Simulation summary

1. (001) ZrNiGe surface [Pnma], 14.6 Å slab: GGA-PBEsol density of states within about 0.2 eV of the Fermi level 0.598 states/eV per atom